Calculated properties

With PBE, we obtain for alpha-quartz SiO₂ (space group P3₂21) a structural energy difference relative to the C2221 form of 6.13 meV atom⁻¹.